DFT results

Crystal; Space group; System; Method; Remark; Result; observed
HoMnGe; Pnma; -; GGA-PBE; -; enthalpy of formation -0.5 eV/atom; -
KYSi2O6; P4/mmm; P = 4 GPa; revPBE; -; computed minimum direct energy gap 4.696 eV; -
InNbC2; P63mc; -; MACE-MPA-0+D3(BJ) (machine-learned potential); -; volume 15 Å^3/atom; -
MgCu2SiSe4; Pmn21; uniaxially strained by -4.5% along [100], zero transverse strain; GGA-PBEsol; -; "directionally averaged hole effective mass (harmonic mean) 0.390 m_e; strain energy 14.59 meV atom⁻¹; uniaxial stress σ (positive in tension) -4.795 GPa"; -
L21 Ni2MnGa; -; -; GGA-PBE; -; total magnetic moment per atom 1.0 μB per atom; saturation moment per atom 1.05 μB
WVN2; P4/mmm; with the lattice vectors of NbVN2; GGA-PBE; -; "density of electronic states g(E) within roughly 0.2 eV on either side of the Fermi level 0.750 states/eV per atom; average Fermi velocity 4.065 10⁵ m/s; degree of spin polarisation around E_F 18.16 %; maximum spin magnetic moment on a single atom 1.101 μ_B"; -
MgMnSSe; Pmm2; -; PET-OMat-S (machine-learned potential); not the ground state; B_0 51 GPa; -
BaSn3O6; R3m; -; GGA-PBEsol; -; density of electronic states g(E) within roughly 0.2 eV on either side of the Fermi level 0.207 states/eV per atom; -
calcium fluoride (CaF2); Fm-3m; uniaxially strained by +3% along [001], zero transverse strain; GW (G0W0@PBE); -; computed band gap 10.4 eV; unstrained CaF2 (fluorite, Fm-3m): band gap 12.0 eV
bismuth niobate (BiNbO4); Cmmm; -; GGA-PBEsol; -; enthalpy of formation -2.1 eV/atom; -
GeSSe; -; two-dimensional crystal; GGA-PBEsol; doubtful; E_vac − E_F 5.5 eV; -
Ba2TiSnO6; P4/mmm; +2.4% uniaxial strain along [001]; GGA-PBE; -; effective mass of electrons 0.38 m_e; -